Calculations on Cd4Hg2SSe5 (space group P3m1) with HSE06+D3(BJ) yield a calculated E_gap of 0.79 eV.